Calculated properties

Calculations on YbRaSi4N7 (P6_3mc) with r2SCAN yield a splitting between the top valence band and the next same-spin band of 0.00 eV.

With r²SCAN+U, we obtain for CaMnO2 (P4/mmm) a splitting between the top valence band and the next same-spin band of 0.00 eV.

With r²SCAN+U, we obtain for Na2V3O7 (P-3) a splitting between the top valence band and the next same-spin band of 0.00 eV and an energy offset to the valence-band maximum of the other spin channel of 2.12 eV.

Calculations on GaNiNd3S7 (P6_3) with r2SCAN yield a splitting between the top valence band and the next same-spin band of 0.00 eV.

With r²SCAN+U, we obtain for MnF2 (Pbcn) a splitting between the top valence band and the next same-spin band of 0.00 eV.

Calculations on FrZnVF6 (Imma) with r²SCAN+U yield a splitting between the top valence band and the next same-spin band of 0.01 eV.

Calculations on MnYSr2S5 (Cmc2_1) with r2SCAN yield a splitting between the top valence band and the next same-spin band of 0.00 eV.

Calculations on Rb3MgMn2F9 (P-3m1) with r²SCAN+U yield a splitting between the top valence band and the next same-spin band of 0.00 eV.